Computed values

Ni2CuAl4 in R-3m
functional: r²SCAN
volume: 14.8 Å³ per atom

CIN in Pmmn
functional: vdW-DF3-opt1
formation energy: 0.41 eV per atom
lab value: CIN (R3m): formation enthalpy 166.1 kJ/mol (298.15 K)

GaAlAu₂Ti₂ in P4̄m2
functional: PET-OMat-S (machine-learned potential)
formation energy: -0.43 eV per atom

Rh3Ni2 in R-3m
functional: MACE-MPA-0 (machine-learned potential)
formation energy: 0.05 eV per atom